low-density a-InGaZnO4 model with ρ = 4.75 g·cm⁻³, O atom (bonded to 1 In, 1 Ga and 1 Zn; 3.20 Å from the defect) at interstitial H (charge -1; as H on metal; nearest metals Zn at 1.7 Å, In at 2.1 Å, Zn at 2.9 Å, In at 2.9 Å and Ga at 3.3 Å) | r²SCAN (remark: not checked against measurements; a learned potential made the glass; usually not the lowest form at this charge; without the cell's charged background, about 0.2 eV higher per unit of positive charge; with the core hole its sign may differ) | initial-state O 1s binding-energy shift (relative to its element's mean in the defect-free film) 0.34 eV | initial-state O 1s binding-energy shift (relative to the same atom without the defect) -0.11 eV